* Al2PSb in P-4m2, biaxial ε∥ = +1%, (110) plane: PBEsol strain energy 1.439 meV/atom, average in-plane stress (σxx + σyy)/2 (tensile > 0) 0.959 GPa
* HfZr2TiO8 in Pm, biaxial ε∥ = +2%, (001) plane: PBEsol strain energy 4.722 meV/atom, average in-plane stress (σxx + σyy)/2 (tensile > 0) 1.927 GPa
* MoN2 in P-6m2, biaxial ε∥ = -1%, (0001) plane: PET-MAD-S 1.6 (machine-learned potential) strain energy 4.501 meV/atom, average in-plane stress (σxx + σyy)/2 (tensile > 0) -8.095 GPa
* ZrAuAl in F-43m, biaxial ε∥ = +2%, (001) plane: EAM (force field) strain energy 0.512 meV/atom, average in-plane stress (σxx + σyy)/2 (tensile > 0) 0.287 GPa
* γ′-TaCo3, biaxial ε∥ = +1.5%, (001) plane: EAM (force field) strain energy 3.716 meV/atom, average in-plane stress (σxx + σyy)/2 (tensile > 0) 3.110 GPa
* Mg5S2Te3 in I-4m2, sheared by +3.6% between the [110] and [001] axes: PET-OMAD-S (machine-learned potential) strain energy 1.974 meV/atom, shearing stress (τ) 0.633 GPa
* Cu2InAlS4 in I-42m, -3% uniaxial strain along [001]: PET-OMAD-S (machine-learned potential) strain energy 2.408 meV/atom, axial stress under uniaxial loading (tensile positive) -1.336 GPa
* Cu3Sn in P63/mmc, +1% biaxial strain in the (0001) plane: PET-OMAD-S (machine-learned potential) strain energy 1.192 meV/atom, average in-plane stress (σxx + σyy)/2 (tensile > 0) 1.335 GPa
* In5As4Sb in I-4, sheared by +2.4% between the [001] and [110] axes: GFN1-xTB (tight binding) strain energy 0.865 meV/atom, shearing stress (τ) 0.403 GPa
* L12 TaRh3 in Pm-3m, +2.25% shear strain between [110] and [001]: PET-OMat-S (machine-learned potential) strain energy 4.409 meV/atom, shearing stress (τ) 4.265 GPa
* akimotoite (MgSiO3), +1.5% strain applied along the [0001] axis: PET-OMAD-S (machine-learned potential) strain energy 2.007 meV/atom, axial stress under uniaxial loading (tensile positive) 4.787 GPa
* hexagonal diamond Si, biaxial ε∥ = +0.75%, (0001) plane: PET-OMat-S (machine-learned potential) strain energy 1.601 meV/atom, average in-plane stress (σxx + σyy)/2 (tensile > 0) 1.636 GPa
* CsTiO6Cl in P312, -1.2% biaxial strain in the (0001) plane: LDA strain energy 3.796 meV/atom, average in-plane stress (σxx + σyy)/2 (tensile > 0) -3.163 GPa
* 3R-MoSe2 in R3m, +0.75% strain applied along the [11-20] axis: rev-vdW-DF2 strain energy 0.524 meV/atom, axial stress under uniaxial loading (tensile positive) 1.174 GPa
* beta-cristobalite SiO2 in I-42d, +2% uniaxial strain along [100]: PBEsol strain energy 0.839 meV/atom, axial stress under uniaxial loading (tensile positive) 1.209 GPa
* Mg3ZnO4 in C2/m, biaxial ε∥ = +1.5%, (100) plane: PET-OMAD-S (machine-learned potential) strain energy 4.882 meV/atom, average in-plane stress (σxx + σyy)/2 (tensile > 0) 5.325 GPa
* HfNb2N in P4/nmm, biaxial ε∥ = +1%, (001) plane: r²SCAN strain energy 2.730 meV/atom, average in-plane stress (σxx + σyy)/2 (tensile > 0) 2.847 GPa
* MgTe in F-43m, biaxial ε∥ = +1.6%, (001) plane: PBEsol strain energy 1.708 meV/atom, average in-plane stress (σxx + σyy)/2 (tensile > 0) 0.504 GPa
* SrZn2O3 in Immm, biaxial ε∥ = -1.5%, (001) plane: r²SCAN strain energy 3.753 meV/atom, average in-plane stress (σxx + σyy)/2 (tensile > 0) -3.146 GPa
* Al5As2Sb3 in I-4m2, (001) biaxial strain, ε∥ = +2%, ε⊥ = 0: MS0 strain energy 9.194 meV/atom, average in-plane stress (σxx + σyy)/2 (tensile > 0) 2.642 GPa
* Ca4N2ClI in R-3m, -2.4% biaxial strain in the (11-20) plane: GAM strain energy 9.504 meV/atom, average in-plane stress (σxx + σyy)/2 (tensile > 0) -2.845 GPa
* B3P2Sb in P3m1, biaxial ε∥ = -1.5%, (0001) plane: PET-OMat-S (machine-learned potential) strain energy 6.394 meV/atom, average in-plane stress (σxx + σyy)/2 (tensile > 0) -5.022 GPa
* MgZnSe2 in R3m, (0001) biaxial strain, ε∥ = -3.6%, ε⊥ = 0: PBEsol+U strain energy 27.16 meV/atom, average in-plane stress (σxx + σyy)/2 (tensile > 0) -5.341 GPa
* Co2HfSi2 in I4/mmm, biaxial ε∥ = +3%, (100) plane: PET-MAD-S 1.6 (machine-learned potential) strain energy 22.42 meV/atom, average in-plane stress (σxx + σyy)/2 (tensile > 0) 8.725 GPa
* R-Nb2O5, under uniaxial strain of -3% in the [001] direction, other dimensions fixed: r²SCAN strain energy 11.22 meV/atom, axial stress under uniaxial loading (tensile positive) -9.354 GPa
* GaAl3P3Sb in Cm, -1% strain applied along the [010] axis: LDA strain energy 0.831 meV/atom, axial stress under uniaxial loading (tensile positive) -1.224 GPa
* CdI2-type SiS2, sheared by +2.4% between the [11-20] and [0001] axes: optB88-vdW strain energy 0.364 meV/atom, shearing stress (τ) 0.253 GPa
* AgCuCdSnSeS3 in P1, -1.5% biaxial strain in the (010) plane: PBEsol strain energy 2.405 meV/atom, average in-plane stress (σxx + σyy)/2 (tensile > 0) -1.123 GPa
* KRbIn2As2O in Cm, sheared by +2.25% between the [010] and [100] axes: PBEsol strain energy 0.776 meV/atom, shearing stress (τ) 0.421 GPa
* Pb3SnS4 in C2/m, biaxial ε∥ = -0.75%, (001) plane: PBEsol strain energy 1.004 meV/atom, average in-plane stress (σxx + σyy)/2 (tensile > 0) -0.830 GPa
* Ca2SSe in R-3m, biaxial ε∥ = +1.5%, (0001) plane: PET-OMAD-S (machine-learned potential) strain energy 3.264 meV/atom, average in-plane stress (σxx + σyy)/2 (tensile > 0) 1.445 GPa
* α-SnS, biaxial ε∥ = -2.4%, (010) plane: r²SCAN strain energy 3.851 meV/atom, average in-plane stress (σxx + σyy)/2 (tensile > 0) -1.060 GPa